[r2SCAN meta-GGA] cotunnite-type CaH2 (space group Pnma, orthorhombic): formation energy per atom = -0.67 eV atom⁻¹ [observed: formation enthalpy -189 kJ/mol (298.15 K)]
[DFT (PBEsol)] Sr3V2O6 (space group I4/mmm, tetragonal) (remark: doubtful): formation energy per atom = -2.68 eV atom⁻¹
[r²SCAN+D3(BJ)] LiInO2 (space group I-42d, tetragonal): formation energy per atom = -1.89 eV atom⁻¹
[r2SCAN meta-GGA] Pb2Ge2SeSTe2 (space group Pm, monoclinic): formation energy per atom = -0.31 eV atom⁻¹